DFT results

hybrid DFT (HSE06) run on diamond cubic Si in Fd-3m, palladium at a substitutional site finished: distance from the Pd atom to its nearest neighbour, Si (charge 0) = 2.32 Å, displacement of the Pd atom from the lattice site (charge 0) = 0.26 Å, distance from the Pd atom to its nearest neighbour, Si (charge -1) = 2.32 Å, displacement of the Pd atom from the lattice site (charge -1) = 0.20 Å